DFT results

When substitutional Ti at the Ni site 5.0 Å below the Ni/Si-terminated NiSi(010) surface (axes b < a < c) is calculated with rev-vdW-DF2, the height of Ti above the clean surface's top atoms is -4.89 Å, the displacement of Ti from the lattice site is 0.25 Å, the distance from Ti to the nearest Si is 2.43 Å, the distance from Ti to the nearest Ni is 2.59 Å, the Bader charge of Ti is 1.08 e and the largest displacement of a host atom is 0.30 Å.